Calculated properties

crystal, space group, case, theory, remark, result, experimental value
monoclinic WO3, P21/c, -, r²SCAN, -, cohesion energy calculated with SO coupling 6.33 eV/atom, cohesive energy 2439.8 kJ/mol (standard enthalpy of atomisation at 298 K)
cubic Y2O3, Ia-3, F incorporated on the O sublattice paired with N incorporated on the O sublattice (F_O–N_O), r²SCAN, -, metastable (+3/+4) charge transition level above the VBM 0.10 eV; metastable (+2/+3) charge transition level above the VBM 0.88 eV; metastable (+1/+2) charge transition level above the VBM 0.38 eV, -
La3Ni2O7, Cmcm, "(100) surface, ending in O over La, from the bulk band edges", r²SCAN, -, electron affinity χ 2.69 eV, -
3C-SiC, F-43m, P incorporated on the Si sublattice paired with P incorporated on the Si sublattice (P_Si–P_Si), r²SCAN, -, E(d = 4.36 Å) − E(nearest pair) for q = +2 (lowest found) -0.17 eV, -
CdNaSb(100) surface, Pnma, "Na-terminated, with Cd beneath, from the bulk band edges", r2SCAN+rVV10, -, VBM depth below vacuum 3.12 eV, -
CdMgGe2As4, I-4, "O incorporated on the As sublattice (O_As), under the most favorable growth conditions for the defect", r2SCAN+rVV10 with HSE06 band edges, -, defect formation energy of the +1 charge state for EF at the valence band edge 2.92 eV; defect formation energy of the 0 charge state for EF at the valence band edge 3.20 eV; defect formation energy of the -1 charge state for EF at the valence band edge 3.74 eV, -
Ga2InTe3, C2/m, "I incorporated on the Te sublattice (I_Te), on the 4i (0.47, 0, 0.68) site", r2SCAN+rVV10 with HSE06 band edges, -, (-1/+1) charge transition level above the VBM 1.08 eV; (-1/+1) charge transition level below the CBM 0.54 eV, -
GaCoFe(101) surface, I4mm, "Co-terminated, with Ga beneath", r²SCAN, -, electron work function 4.08 eV, -
FeSeS(001) surface, Pmn2_1, "Se-terminated, with Fe beneath, from the bulk band edges", HSE, -, VBM depth below vacuum 6.10 eV, -
Al2Cu2Se3S, C2, vanadium incorporated on the Cu sublattice, r2SCAN with HSE06 band edges, -, "ZPL position for hole capture by a center of charge 0 1.76 eV; lattice reorganization energy λ (h⁺ capture, initial q = 0) 0.47 eV; average phonon energy for hole capture in charge state 0 28 meV; lower limit of the Huang-Rhys parameter for hole capture at q = 0 17.1; ΔEb (classical, nonradiative hole capture, q = 0) 0.89 eV; luminescence peak if a centre of charge 0 captures a hole radiatively 1.29 eV", -
TaI2Cl2, Immm, "missing I atom (v_I), 4j site at (0.5, 0, 0.19)", r2SCAN+rVV10 with HSE06 band edges, further charges may be stable, unpaired-spin count for q = +1 0.00; unpaired-spin count for q = 0 1, -
monoclinic Ga2CaO4, -, "missing Ca atom (v_Ca), 4e position (-0.0, 0.21, 0.13), grown under conditions most conducive to this defect", r2SCAN with HSE06 band edges, -, ΔHf (EF = E_VBM + Eg/2) 2.98 eV, -
IrSbP, P21/c, "(001) surface, ending in Sb over P", r²SCAN, -, electron work function 4.76 eV, -
scheelite WCaO4, -, "neutral missing Ca atom (v_Ca), in the calcium-rich limit", r²SCAN, -, change in total magnetic moment 0.0 μ_B, -
zinc-blende BN, -, "F diffusing interstitially, q=-1", RPA+ on HSE06's orbitals, "r2SCAN's barrier changed by -0.42 eV from the smaller supercell to the larger, so it may not be converged in the cell's size; r2SCAN's value in the smaller cell, where this and the later corrections are taken, differs from the larger cell's by 0.39 eV; this method missed its lab check", activation energy for 3D migration 1.20 eV, -
Rh2BaSi2, P2_1/c, "neutral missing Si atom (v_Si), Wyckoff position 4e at (0.44, 0.65, 0.68), Si-rich limit", r²SCAN, -, E_f 3.15 eV, -